DFT results

formula; space group; system; method; remark; result
Ga2Sc2InYN6; C2; -; B3LYP; -; theoretical band gap 3.2 eV
ordered SnS1.5Se0.5; Cm; sheet, 2-layer; GLLB-SC; doubtful; average electron effective mass 0.38 mₑ